Computed values

The C_O–Cu_i center in α-quartz silicon dioxide (space group P3_221, #154) (charge +2, spin 1/2, about C1 symmetry, nucleus: C with 2 Si at 1.84 to 1.85 Å and 1 Cu at 2.11 Å, part of the defect and with the most spin) was studied in r²SCAN on HSE06 geometries (remark: may be spin-contaminated; in a test radical the isotropic part was over 25% off the all-electron value), where its isotropic ¹³C hyperfine coupling a equals 186 MHz and its axial ¹³C hyperfine coupling b (A∥ = a + 2b) equals -47.4 MHz.
Within DD-PBE0 on HSE06 geometries, Cr_Al in alpha-aluminium oxide (charge -2, spin 5/2, about C3 symmetry, nucleus: Al with 6 O at 1.83 to 1.99 Å, 3.24 Å from the atom with the most spin, mean of 3 alike) is found to have a quadrupole coupling eQVzz/h of ²⁷Al of -7.48 MHz and a net spin on the atom (in its Voronoi cell) of 0.003 electrons.
Within transition-state theory on PBEsol with r²SCAN+rVV10's prefactor, a single Ta adatom on one-layer WS2 (remark: the same calculation in r2SCAN+rVV10 missed its lab check on barriers; a closer site of lower spin may have been missed; the adatom is metastable, as it's lower once it enters or rearranges the surface) is found to have a rate per path of hopping in the easiest direction (25 °C) of 0.016 s⁻¹, a rate per path of hopping in the easiest direction (100 °C) of 13 s⁻¹, a rate per path of hopping in the easiest direction (250 °C) of 29000 s⁻¹ and a rate per path of hopping in the easiest direction (400 °C) of 2.1e+06 s⁻¹.
An O atom (neighbours Ga at 1.90 Å (which has 4 O), In at 2.28 Å (5 O), In at 2.34 Å (6 O), In at 2.35 Å (5 O); 2.48 Å from the defect) at an O vacancy (charge 0; the missing O was bonded to 4 In; nearest metals In at 1.7 Å, In at 2.1 Å, In at 2.1 Å, In at 2.3 Å and Ga at 3.3 Å) in amorphous 3:2:1 indium-gallium-zinc oxide was studied in r²SCAN with a full core hole (remark: such values missed their lab check; a learned potential made the glass), where its shift of the onset of the O K-edge absorption (relative to the same atom without the defect) equals -0.41 eV and its shift of the centroid of the O K-edge absorption (relative to the same atom without the defect) equals -0.13 eV.